Task: estimate the vdW-DF2 result for AsHf₂SiTe₂ (space group P4̄m2).
Answer: computed bandgap 0.00 eV